Computed values

| formula | symmetry | case | functional | result |
|---|---|---|---|---|
| K2NbS6Ta | No. 83 | at 6 gigapascals | DFT-PBE | D(E) averaged from about 0.2 eV below to about 0.2 eV above EF 0.247 states/eV per atom |
| CoRuSi4 | No. 166 | at 7.5 gigapascals | DFT-PBEsol | D(E) averaged from about 0.2 eV below to about 0.2 eV above EF 0.340 states/eV per atom |
| GaSn | No. 44 | (001) biaxial strain, ε = -1% | DFT-PBE | D(E) averaged from about 0.2 eV below to about 0.2 eV above EF 0.486 states/eV per atom; E(ε) − E(0) 1.323 meV atom⁻¹; ⟨σ∥⟩ (tension positive) -1.013 GPa |
| Tl | P63/mmc | - | LAK | D(E) averaged from about 0.2 eV below to about 0.2 eV above EF 0.558 states/eV per atom |